First-principles data

| crystal | space group | case | method | result |
|---|---|---|---|---|
| Ga(NH3)F3 | Aem2 | electrons as charge carriers | HSE06+SOC | Seebeck coefficient at 300 K (doping 1e+18 per cm³) -412 μV/K; Seebeck coefficient at 300 K (doping 1e+19 per cm³) -220 μV/K; Seebeck coefficient at 300 K (doping 1e+20 per cm³) -72 μV/K |
| Tl2Mn3Cl8 | C2/m | - | r2SCAN+U+rVV10 | mean on site force constant (Tl) 29 N/m; mean on site force constant (Mn) 86 N/m; mean on site force constant (Cl) 59 N/m |